Crystal	Case	Theory	Remark	¹⁷O quadrupolar coupling constant C_Q [MHz]
amorphous InGaZnO4 of low density (5.24 g/cm³)	O atom (bonded to 1 In, 1 Ga and 1 Zn; 3.90 Å from the defect) at interstitial H (charge +1; as a hydroxyl; nearest metals In at 2.8 Å, Zn at 2.9 Å, In at 3.0 Å, Zn at 3.0 Å and In at 3.1 Å)	HSE06 on r²SCAN geometries	such values missed their lab check; a learned potential made the glass; includes a lasting rearrangement of the glass	6.16